Computed values

RbBrF₂ (P6₃/mmc, no. 194), (0001) plane strained biaxially by +2%, remaining dimensions unchanged
functional: hybrid DFT (HSE06)
mean nearest-neighbour (NN) spacing: 2.201 Å
minimum distance from Br to its nearest neighbors: 1.962 Å
maximum first-shell Br–neighbour separation r_max: 1.962 Å